formula; symmetry; functional; remark; result
YTi3B8; P6/mmm; PET-OMAD-S (machine-learned potential); -; "polycrystalline shear modulus in the Voigt-Reuss-Hill approximation 208.8 GPa; Young's modulus E in the Hill approximation 480.9 GPa; C11 572.8 GPa; C12 66.14 GPa; C13 119.4 GPa; C33 349.2 GPa"
ScNi5; F-43m; PET-OMat-S (machine-learned potential); -; "polycrystalline shear modulus in the Voigt-Reuss-Hill approximation 75.01 GPa; Young's modulus E in the Hill approximation 194.8 GPa; C11 245.1 GPa; C12 119.2 GPa; C44 84.35 GPa; Poisson's ratio from the Hill-averaged bulk and shear moduli 0.298"
CsIn3Br4; Cmmm; GGA-PBEsol; -; "polycrystalline shear modulus in the Voigt-Reuss-Hill approximation 6.00 GPa; Young's modulus E in the Hill approximation 16.26 GPa; Poisson's ratio from the Hill-averaged bulk and shear moduli 0.355; longitudinal sound speed in the polycrystalline material 2.450 km/s; transverse elastic wave velocity in the polycrystal 1.162 km/s"
CaLa2Zn; P4/mmm; PET-OMat-S (machine-learned potential); -; "polycrystalline shear modulus in the Voigt-Reuss-Hill approximation 16.42 GPa; Young's modulus E in the Hill approximation 40.66 GPa; C11 52.36 GPa; C12 23.30 GPa; C13 17.42 GPa; C33 27.42 GPa"
In4B2N4AsP; Cm; GGA-PBEsol; -; "polycrystalline shear modulus in the Voigt-Reuss-Hill approximation 60.24 GPa; Young's modulus E in the Hill approximation 156.8 GPa; Poisson's ratio from the Hill-averaged bulk and shear moduli 0.301; longitudinal sound speed in the polycrystalline material 5.854 km/s; transverse elastic wave velocity in the polycrystal 3.122 km/s; Debye temperature Θ_D from the average sound velocity 426.9 K"
YAg3P; P4mm; PET-OMat-S (machine-learned potential); -; "polycrystalline shear modulus in the Voigt-Reuss-Hill approximation 36.70 GPa; Young's modulus E in the Hill approximation 94.71 GPa; C11 135.0 GPa; C12 81.50 GPa; C13 37.79 GPa; C33 109.7 GPa"
Ge4SeTe3; Cmmm; GGA-PBEsol; -; "polycrystalline shear modulus in the Voigt-Reuss-Hill approximation 44.25 GPa; Young's modulus E in the Hill approximation 105.8 GPa; Poisson's ratio from the Hill-averaged bulk and shear moduli 0.196; longitudinal sound speed in the polycrystalline material 4.299 km/s; transverse elastic wave velocity in the polycrystal 2.644 km/s; Debye temperature Θ_D from the average sound velocity 298.4 K"
La2CuGaSb; P4/mmm; MACE-MPA-0 (machine-learned potential); -; "polycrystalline shear modulus in the Voigt-Reuss-Hill approximation 13.07 GPa; Young's modulus E in the Hill approximation 35.92 GPa; C11 66.07 GPa; C12 34.26 GPa; C13 26.59 GPa; C33 134.6 GPa"
In3Al2GaSb6; P31m; PET-MAD-S 1.6 (machine-learned potential); -; "polycrystalline shear modulus in the Voigt-Reuss-Hill approximation 23.27 GPa; Young's modulus E in the Hill approximation 59.70 GPa; highest zone-center phonon frequency of the computed cell 302.3 1/cm; formation energy referenced to the P3m1 phases of InGaSb2 and InAlSb2 2.072 meV atom⁻¹; Poisson's ratio from the Hill-averaged bulk and shear moduli 0.283; theoretical Vickers hardness (H_v, empirical model) 3.513 GPa"
CsNbO3; P4mm; MACE-MPA-0 (machine-learned potential); -; "polycrystalline shear modulus in the Voigt-Reuss-Hill approximation 19.66 GPa; Young's modulus E in the Hill approximation 52.91 GPa; C11 96.82 GPa; C12 86.39 GPa; C13 35.91 GPa; C33 57.07 GPa"
W2ZnS4; Fd-3m; PET-MAD-S 1.6 (machine-learned potential); -; "polycrystalline shear modulus in the Voigt-Reuss-Hill approximation 30.34 GPa; Young's modulus E in the Hill approximation 84.45 GPa; C11 175.7 GPa; C12 106.7 GPa; C44 27.85 GPa; Poisson's ratio from the Hill-averaged bulk and shear moduli 0.392"
Ga4SeSTe4; P1; MACE-MPA-0 (machine-learned potential); -; "polycrystalline shear modulus in the Voigt-Reuss-Hill approximation 15.32 GPa; Young's modulus E in the Hill approximation 37.89 GPa; highest zone-center phonon frequency of the computed cell 341.3 1/cm; Poisson's ratio from the Hill-averaged bulk and shear moduli 0.237; longitudinal sound speed in the polycrystalline material 3.014 km/s; transverse elastic wave velocity in the polycrystal 1.770 km/s"
Mn2Fe2PdPt; P2/m; MACE-MPA-0 (machine-learned potential); not the ground state; "polycrystalline shear modulus in the Voigt-Reuss-Hill approximation 65.12 GPa; Young's modulus E in the Hill approximation 161.8 GPa; Poisson's ratio from the Hill-averaged bulk and shear moduli 0.243; longitudinal sound speed in the polycrystalline material 4.255 km/s; transverse elastic wave velocity in the polycrystal 2.480 km/s; Debye temperature Θ_D from the average sound velocity 342.5 K"
Ga3In2P4Sb; Imm2; GGA-PBEsol; -; "polycrystalline shear modulus in the Voigt-Reuss-Hill approximation 36.59 GPa; Young's modulus E in the Hill approximation 93.23 GPa; Poisson's ratio from the Hill-averaged bulk and shear moduli 0.274; theoretical Vickers hardness (H_v, empirical model) 5.525 GPa; longitudinal sound speed in the polycrystalline material 4.952 km/s; transverse elastic wave velocity in the polycrystal 2.763 km/s"
MoPd3; P6_3/mmc; PET-OMat-S (machine-learned potential); -; "polycrystalline shear modulus in the Voigt-Reuss-Hill approximation 77.20 GPa; Young's modulus E in the Hill approximation 206.6 GPa; C11 324.5 GPa; C12 162.8 GPa; C13 144.4 GPa; C33 360.1 GPa"
YTiCu2; P4/mmm; PET-OMat-S (machine-learned potential); -; "polycrystalline shear modulus in the Voigt-Reuss-Hill approximation 33.68 GPa; Young's modulus E in the Hill approximation 89.63 GPa; C11 114.0 GPa; C12 75.27 GPa; C13 67.16 GPa; C33 150.3 GPa"